Computed values

ScHf2Ga9 in P4/mmm, neutral Ga-on-Sc antisite, 48-atom cell, from the pure elements by HSE (remark: doubtful: it includes the strain energy of another functional's geometry) => formation energy 3.29 eV
tetragonal B4P2AsSb in No. 115, neutral B on the P site, 32-atom cell, chemical potentials of the pure elements by DFT-LDA (remark: doubtful: it includes the strain energy of another functional's geometry) => formation energy 3.12 eV
monoclinic Zr2Co3Si5 in No. 15, neutral Si on the Co site (5-fold site), 40-atom cell, chemical potentials of the pure elements by r²SCAN => formation energy 2.98 eV
cubic Fe2Pd in No. 227, neutral Fe on the Pd site, in the palladium-rich limit, using a cell of 24 atoms by rMS-RPBEl (remark: doubtful: it includes the strain energy of another functional's geometry) => formation energy 1.03 eV
monoclinic Sn3GeSi in No. 8, neutral Sn-site vacancy (site 3 of 6), 30-atom cell, chemical potentials of the pure elements by PET-OMAD-S (machine-learned potential) => formation energy 2.30 eV
In4Ga2P3As3 in Pm, neutral In vacancy (site 3 of 4), 24-atom cell, from the pure elements by SevenNet-l3i5 (machine-learned potential) => formation energy 1.71 eV
monoclinic InGa6P3Sb4 in No. 8, neutral In on the P site (site 2 of 3), 42-atom cell, chemical potentials of the pure elements by GGA-PBEsol (remark: doubtful) => formation energy 1.65 eV
Pd7Ag6 in R-3m, neutral Ag vacancy (16-fold site), 52-atom cell, Pd-rich by TM (remark: doubtful: it includes the strain energy of another functional's geometry) => formation energy 2.18 eV
monoclinic Hf5S5Se3Te2 in No. 8, neutral Te on the Se site (site 3 of 3), 30-atom cell, chemical potentials of the pure elements by r²SCAN (remark: doubtful: it includes the strain energy of another functional's geometry) => formation energy 0.96 eV
cubic Mg3CdSe4 in No. 215, neutral Cd on the Mg site, 32-atom cell, chemical potentials of the pure elements by AM05 (remark: doubtful: it includes the strain energy of another functional's geometry) => formation energy 1.23 eV
cubic YMnCo4 in No. 216, neutral Co-site vacancy, 24-atom cell, chemical potentials of the pure elements by MACE-MPA-0 (machine-learned potential) => formation energy 1.28 eV
Mg2Pb3S3Se2 in Cm, neutral Pb vacancy (site 1 of 3), 30-atom cell, from the pure elements by HSE (remark: doubtful: it includes the strain energy of another functional's geometry) => formation energy 2.60 eV
monoclinic Sr4BiBr5 in No. 12, neutral Br-site vacancy (site 2 of 3), 30-atom cell, chemical potentials of the pure elements by AM05 (remark: doubtful: it includes the strain energy of another functional's geometry) => formation energy 5.09 eV
tetragonal Au4Ag in No. 139, neutral Au-site vacancy (next to 12 Au), in the silver-rich limit, using a cell of 25 atoms by HSE (remark: doubtful: it includes the strain energy of another functional's geometry) => formation energy 0.56 eV
Hf2PtAl2 in P4/mbm, neutral Pt interstitial, 40-atom cell, from the pure elements by PET-MAD-S 1.6 (machine-learned potential) => formation energy -1.41 eV
tetragonal HfZr3CN3 in No. 99, neutral Zr-site vacancy (next to 4 C and 2 N), 32-atom cell, chemical potentials of the pure elements by HSE (remark: doubtful: it includes the strain energy of another functional's geometry) => formation energy 5.78 eV